MS-PBEl predicts that Ge3Sn3C4 in R3m has a density of electronic states g(E) within roughly 0.2 eV on either side of the Fermi level of 0.257 states/eV per atom.

optB88-vdW predicts that Al₄Ni₃Ag in P4̄m2 (+0.8% uniaxial deformation along [001]) has a density of electronic states g(E) within roughly 0.2 eV on either side of the Fermi level of 0.336 states/eV per atom.

optB88-vdW gives NbWMoCo₅ in Amm2 a density of electronic states g(E) within roughly 0.2 eV on either side of the Fermi level of 1.060 states/eV per atom, a spin polarization around the Fermi energy of 5.28 % and a maximum local spin moment of 0.409 μB.

PBEsol gives Sc₄Ni₃In in R3̄m (fixed Sc₄Pd₃In cell) a density of electronic states g(E) within roughly 0.2 eV on either side of the Fermi level of 0.693 states/eV per atom, a Voigt–Reuss–Hill shear modulus of 28.08 GPa, a VRH-averaged elastic modulus E of 74.09 GPa, an elastic stiffness c11 of 105.7 GPa, an elastic stiffness c12 of 60.17 GPa and an elastic stiffness c13 of 42.03 GPa.

revTPSS predicts that Zr₃Pt₂Si₄ in C2/m (-0.75% isotropic strain within the (010) plane) has a density of electronic states g(E) within roughly 0.2 eV on either side of the Fermi level of 0.292 states/eV per atom, a ΔE vs. the undeformed cell of 1.449 meV per atom and a half-trace of the in-plane stress tensor (compression negative) of -1.956 GPa.

LDA gives CeRu₂As₂ in I4/mmm (-1% isotropic strain within the (001) plane) a density of electronic states g(E) within roughly 0.2 eV on either side of the Fermi level of 1.423 states/eV per atom, a spin polarization around the Fermi energy of 30.81 % and a maximum local spin moment of 0.319 μB.

rev-vdW-DF2 predicts that Sn2WSe4Te2 in P3m1 has a density of electronic states g(E) within roughly 0.2 eV on either side of the Fermi level of 0.409 states/eV per atom.

GAM predicts that PbVF₆ in R3̄m has a density of electronic states g(E) within roughly 0.2 eV on either side of the Fermi level of 0.909 states/eV per atom, a spin polarization around the Fermi energy of 100 % and a maximum local spin moment of 1.056 μB.